crystal & symmetry & theory & occupation n_5d per La atom & lanthanum 5d band centre (filled states only, Fermi level at zero) [eV] & occupation n_4f per La atom & lanthanum 4f band centre (filled states only, Fermi level at zero) [eV] & occupation n_4d per Y atom & yttrium 4d band centre (filled states only, Fermi level at zero) [eV] \\
\hline
rhombohedral La4YMg2 & R-3m, #166 & r²SCAN & 2.5 & -0.93 & 0.1 & -0.56 & 2.0 & -0.91 \\